- single Sb adatom at a close-packed step on vicinal Ta(110): PBEsol (remark: the same calculation in r2SCAN+rVV10 missed its lab check on barriers) hopping barrier on the upper terrace 0.399 eV, hopping barrier along the step's foot 0.616 eV, barrier for descending the step by a hop, from its upper edge 1.003 eV, Ehrlich-Schwoebel barrier by a hop (descent saddle less terrace saddle) 0.652 eV, barrier for descending the step by exchange, from its upper edge 0.926 eV, Ehrlich-Schwoebel barrier by exchange (descent saddle less terrace saddle) 0.575 eV